{"compound": "Pb9O4Br10", "space_group": "P4/n", "system": "(001) surface, ending in Br (out of 5 Br) over half a plane of Br, 4 Br (out of 5 Br) and 4 Pb", "method": "r2SCAN+rVV10", "Δz of surface Br (positive away from the slab center) [Å]": 0.53}
{"compound": "trigonal Hf2S(01-11) surface", "space_group": "P-3m1, #164", "system": "Hf termination above S", "method": "r2SCAN", "Δz of surface Hf (positive away from the slab center) [Å]": -0.12}
{"compound": "tetragonal CeMn2Si2(103) surface", "space_group": "I4/mmm, #139", "system": "Mn termination above Si", "method": "r2SCAN", "Δz of surface Mn (positive away from the slab center) [Å]": -0.17}
{"compound": "tetragonal RuIn3(111) surface", "space_group": "P42/mnm, #136", "system": "half a plane of In termination above In", "method": "r2SCAN", "Δz of surface In (positive away from the slab center) [Å]": -0.09}
{"compound": "triclinic Ba(PF6)F(010) surface", "space_group": "P-1, #2", "system": "F termination above F and Ba", "method": "r2SCAN", "Δz of surface F (positive away from the slab center) [Å]": 0.14}
{"compound": "Li2FeBr4", "space_group": "Cmmm", "system": "(110) surface, ending in half a plane of Li over 2 Br", "method": "r2SCAN+U", "Δz of surface Li (positive away from the slab center) [Å]": -0.68}
{"compound": "rhombohedral NaBS2(0001) surface", "space_group": "R-3c, #167", "system": "NaBS2 termination above NaBS2", "method": "r2SCAN", "Δz of surface Na (positive away from the slab center) [Å]": -0.38, "Δz of surface B (positive away from the slab center) [Å]": 0.19}
{"compound": "MAX-phase Cr2GaN(10-10) surface", "system": "Ga termination above 2 Cr", "method": "r2SCAN", "Δz of surface Ga (positive away from the slab center) [Å]": -0.05}
{"compound": "monoclinic AgSCN(10-1) surface", "space_group": "C2/c, #15", "system": "S termination above C", "method": "r2SCAN", "Δz of surface S (positive away from the slab center) [Å]": 0.06}
{"compound": "Pt2ZrIn", "space_group": "Fm-3m", "system": "(111) surface, ending in half a plane of In over Pt", "method": "r2SCAN", "Δz of surface In (positive away from the slab center) [Å]": -0.15}
{"compound": "monoclinic CaY5Se6(10-1) surface", "space_group": "C2/m, #12", "system": "CaY5Se6 termination above CaY5Se6", "method": "r2SCAN", "Δz of surface Y (positive away from the slab center) [Å]": -0.22, "Δz of surface Ca (positive away from the slab center) [Å]": -0.03}
{"compound": "bcc Au(211) surface", "system": "Au termination above Au", "method": "r2SCAN", "Δz of surface Au (positive away from the slab center) [Å]": -0.29}
{"compound": "orthorhombic SmBr3(001) surface", "space_group": "Cmcm, #63", "system": "Br termination above SmBr", "method": "r2SCAN+rVV10", "Δz of surface Br (positive away from the slab center) [Å]": 0.09}
{"compound": "fcc Co(111) surface", "system": "Co termination above Co", "method": "r2SCAN", "Δz of surface Co (positive away from the slab center) [Å]": -0.07}
{"compound": "SrB2S4", "space_group": "P21/c", "system": "(010) surface, ending in S over B", "method": "r2SCAN", "Δz of surface S (positive away from the slab center) [Å]": -0.26}
{"compound": "Zn2AlO2N", "space_group": "Cmc21", "system": "(010) surface, ending in AlN over Zn2O2", "method": "r2SCAN", "Δz of surface Al (positive away from the slab center) [Å]": -0.31, "Δz of surface N (positive away from the slab center) [Å]": 0.09}